## LaF3(0001) surface, ligand transfer F* + B(CH3)3 → CH3* + BF(CH3)2, which hands CH3 to a top La atom (originally bonded to 9 F), surface area of 1.33 nm² per cell
ωB97M-V//r2SCAN+rVV10 results
remark: not checked against measurements
adsorption energy E_ads prior to reaction, with negative values for exothermic adsorption: -0.77 eV
E_rxn, isolated reactants to isolated products: 1.39 eV
reaction energy before product desorption, relative to the separated reactants: 0.83 eV
E_des of the gaseous product: 0.55 eV

## RuAl (ruthenium aluminide) in Pm-3m, No. 221, vacancy-mediated migration of Zr, starting from Zr_Ru + V_Ru, lowest-energy pair with Zr moved to the Al site
RPBE on r2SCAN geometries results
remark: the same calculation in r2SCAN missed its lab check; an upper bound
activation energy of diffusion at a fixed vacancy concentration: 2.00 eV

## Rh in place of one Nb atom 1.2 Å below the Si-terminated NbSi2(10-12) surface
rev-vdW-DF2 results
remark: this method missed its lab check on pure metals
Rh-for-Nb substitution energy vs. solid rhodium and niobium: -0.06 eV
energy of the impurity at this site relative to the same kind of site 4.1 Å deep (negative means more stable here): -0.95 eV

## SiO2 on Si(001) (model 2), added Cl atom (bonded to 1 Si at 2.04 Å; 0.5 Å into the amorphous SiO2 from the interface) at a regular Si-Si bond with added Cl (charge 0; spin moment 1 μB; 1.0 Å into the Si from the interface) in a stack
r2SCAN ΔSCF on HSE06 geometries results
remark: atoms' shifts narrowly missed their lab check; one small model of the interface; the mean of any spin-split line; the named bond stays whole, and another breaks
Cl 2p3/2 BE (vs. Si VBM, calibrated to one measured peak): 199.03 eV

## diamond cubic silicon in Fd-3m, No. 227, Se substitutional paired with a Sn substitutional (SeSi–SnSi), charge +1, spin 1/2, about C3v symmetry, nucleus: Se with 3 Si at 2.51 Å and 1 Sn at 2.71 Å, part of the defect, 2.51 Å from the atom with the most spin
r2SCAN on HSE06 geometries results
remark: probably depends on the cell's size
Voronoi atomic spin population ρ: 0.023 electrons

## polar orthorhombic Hf0.5Zr0.5O2 (Pca2₁) with N on 3.12% of anion sites, charge-compensated by vacancies on 1.56% of O sites, biaxially strained (+2%) (111) film, one Hf16Zr16O61N2 special quasi-random supercell, monodomain state, direction 1 the long axis and direction 3 the polar axis, with P measured from fluorite
LDA results
remark: not checked against measurements
second-order elastic constant C44: 80 GPa
second-order elastic constant C55: 75 GPa
second-order elastic constant C66: 111 GPa

## ZrCl4 + GeH4 → ZrHCl3 + GeH3Cl (gas-phase ligand exchange)
PW6B95-D3(BJ)//ωB97X-D3(BJ) results
remark: not checked against measurements; the saddle lies below the separated products
enthalpic barrier at 298 K from infinitely separated reactants along the singlet reaction path: 130.5 kJ mol⁻¹

## polar orthorhombic (Pca21) Hf0.5Zr0.5O2 with Ba on 3.12% of the cation sites and compensating vacancies on 1.56% of the O sites, (001) film at +2% biaxial strain, one quasi-random Zr16Hf15BaO63 cell, uniform polarization reversal with oxygen crossing the cation planes, through Pbcm
r2SCAN+rVV10 results
remark: not checked against measurements
ΔE_sw (switching barrier): 150.2 meV per formula unit
total energy change on polarization reversal with the dopant configuration frozen: 1.0 meV per formula unit
½ΔP on switching, c-axis component: 67.7 μC cm⁻²

## bare GaAs(110), surface As atom (bonded to 3 Ga, and to Ga of the adsorbate; 0.1 Å below the adsorbate-free surface's top heavy atom) beside intact adsorbed GaMe3, coverage 0.74 per nm²
r2SCAN on r2SCAN+rVV10 geometries results
remark: at best metastable, as a reacted form is lower
ground-state Bader charge of As: -0.71 e
Bader atomic charge q(As) in the core-hole final state, hole charge counted: -0.75 e

## aqueous cleavage of the In-O bond of In(OH)2(H2O)-OZn(OH)(H2O)2 (a cluster model of an oxide of In, Ga, Zn or Sn, such as IGZO or ITO) by oxalic acid, with 3 extra explicit water molecules and 1 M etchant, route where the new group first attaches to the metal
ωB97M-V/SMD//B3LYP-D4 results
remark: this method missed its lab check; a structure keeps a stray imaginary mode; includes the metal's uptake of water; the metal may hold too few waters; forms with a further bridge, which can be much lower, were left out
ΔG_PC relative to isolated reactants (T = 25 °C): -104.3 kJ mol⁻¹

## amorphous gallium zinc oxide with an atomic Ga:Zn ratio of 2:1, O atom (bonded to 3 Ga; 2.99 Å from the defect) at an O vacancy (charge 0; the missing O was bonded to 2 Ga and 1 Zn; nearest metals Ga at 1.4 Å, Ga at 1.7 Å, Zn at 2.1 Å, Ga at 3.5 Å and Ga at 3.8 Å)
HSE06 on r2SCAN geometries results
remark: such values missed their lab check; a learned potential made the glass
C_Q (e²qQ/h) of ¹⁷O: 4.88 MHz

## m-hafnia, La incorporated on the Hf sublattice paired with S incorporated on the O sublattice (LaHf–SO), net charge +1, at the O lattice position having 3 Hf atoms 2.04 to 2.14 Å away
r²SCAN results
Q_O (Bader, single atom at r = 4.1 Å from the defect centre): -1.28 e
Q_Hf (Bader, single atom at r = 4.3 Å from the defect centre): 2.64 e
Q_O (Bader, single atom at r = 4.3 Å from the defect centre): -1.34 e
Q_O (Bader, single atom at r = 4.5 Å from the defect centre): -1.33 e
Q_O (Bader, single atom at r = 5.1 Å from the defect centre): -1.34 e